Computed values

Zn4InAsSe4 (P1), (03-1) surface plane by r2SCAN+rVV10 → specific surface energy 0.64 J/m²
Co4Si (P-1), (001) surface plane by r²SCAN → specific surface energy 1.86 J/m²